First-principles data

With r2SCAN+rVV10, we obtain for hafnium substituting for titanium (Hf(Ti)) in hexagonal Co3Ti2Si [P63/mmc] (1 out of 12) a DOS within ~0.4 eV of EF of 0.938 states/eV per atom.
With HSE12, we obtain for the tetragonal In6Pt4Ba (001) surface [I-42m] (film thickness 10.0 Å) a calculated band gap Eg of 0.00 eV.
Calculations on a (110) film of InPt2Sc (thickness ≈ 7 Å, Sn substituted for the outermost In) with v2-sregTM (remark: doubtful) yield a workfunction of 4.28 eV.
With SevenNet-0 (machine-learned potential), we obtain for Ti5Ru [P4/mmm] (remark: doubtful: it relaxed to a cell whose proportions differ from the given one's by over 8%) a G_VRH of 21.59 GPa, a Hill-averaged Young's modulus of 60.74 GPa, a second-order elastic constant C11 of 153.5 GPa, a second-order elastic constant C12 of 112.0 GPa, a second-order elastic constant C13 of 101.2 GPa and a second-order elastic constant C33 of 102.0 GPa.
With PBEsol, we obtain for the (110) surface of Hf2Zr2NbN5 [I4mm] (6.7 Å film) a DOS within ~0.2 eV of EF of 0.350 states/eV per atom.
Calculations on selenium substituting for chlorine (Se(Cl)) in cubic LuLiRb2Cl6 [Fm-3m] (with 16.7% selenium) with mBJ yield a total spin magnetic moment of the cell of 1 μB and a maximum local spin moment of 0.646 μB.
With r2SCAN+SOC, we obtain for monoclinic Cd2Pb4Te3Se3 [C2] (remark: doubtful: it includes the strain energy of another functional's geometry) a formation enthalpy of -0.48 eV atom⁻¹.
With LDA, we obtain for a sheet of trigonal Hf3S5Te [P31m] (2L) a directionally averaged hole effective mass (harmonic mean) of 0.220 m0.
With r2SCAN, we obtain for Ta2CrWN2 [P4mm] a DOS within ~0.4 eV of EF of 0.297 states/eV per atom, a G_VRH of 192.4 GPa, a Hill-averaged Young's modulus of 483.5 GPa, an alloy formation enthalpy from the P4/nmm parent compounds TaCrN and TaWN of -10.29 meV/atom, a Hill-averaged Poisson ratio of 0.256 and a longitudinal sound velocity vl (polycrystalline) of 6.298 km/s.
Calculations on hexagonal SnRh2Y [P63/mmc] with HSE06 (remark: doubtful: it includes the strain energy of another functional's geometry) yield a formation enthalpy of -0.94 eV atom⁻¹.
With HSE06, we obtain for the (11-20) surface of IrRhCoNi [R3m] (3.9 Å film) (remark: doubtful: it includes the strain energy of another functional's geometry) a surface energy σ of 2.17 J m⁻².
Calculations on Fe4Al3Ge [P4/mmm] with PBEsol yield an a of 2.846 Å and a c-axis length of 11.33 Å.
Calculations on Cd2Be4Se5S [P1] with PBEsol yield a formation enthalpy of -0.71 eV atom⁻¹.
Calculations on the cubic SrNaAs (110) surface [F-43m] (film thickness 7.6 Å) with HSE06 yield a calculated band gap Eg of 1.18 eV.
With r2SCAN+SOC, we obtain for Al substituting for Ga in AgZnGa [P3m1] (1 in 9) an energy of substitution of -0.09 eV.
Calculations on magnesium substituting for lithium (Mg(Li)) in cubic CdLiRb2F6 [Fm-3m] (1 out of 4) with r2SCAN+D4 yield a DOS within ~0.4 eV of EF of 0.510 states/eV per atom.